* tungsten incorporated on nickel sites at the Σ9 symmetric tilt GB (plane (221), rotation axis [1-10]) in CsCl-type NiAl, 1.35 at/nm² of solute: r2SCAN (remark: a lower structure may exist) d_min(W-Ni) 2.52 Å, d_min(W-Al) 2.58 Å, Bader partial charge on the W solute -2.55 e, expansion normal to the boundary relative to the clean boundary 0.07 Å